Calculated properties

In16Nb15WO48 [P1, triclinic] was studied in r2SCAN+rVV10 (remark: the magnetic order is undecided), where its highest magnetic moment on any atom equals 0.23 Bohr magnetons and its saturation magnetization equals 0.01 T.
Within DD-r2SCANH with spin-orbit coupling, Ag2InGaSe4 [I-4, tetragonal] is found to have an energy by which the lowest direct gap exceeds the band gap with the DD-r2SCANH functional of 0.00 eV.
Within r²SCAN, alpha-KErW2O8 is found to have a G of 45 GPa and a modulus of elasticity of 117 GPa.
Within r2SCAN+rVV10, TbAgAl3 [I-4m2, tetragonal] is found to have a Wulff shape elongation of 1, a Wulff shape flatness of 1.01, a percentage of total facet area from the dominant form in the equilibrium morphology of 45 %, a weighted surface energy of the Wulff shape of 1.44 J m⁻², an E_f of a 5 nm nanoparticle of -0.168 eV atom⁻¹ and a sphericity of the Wulff shape of 0.95.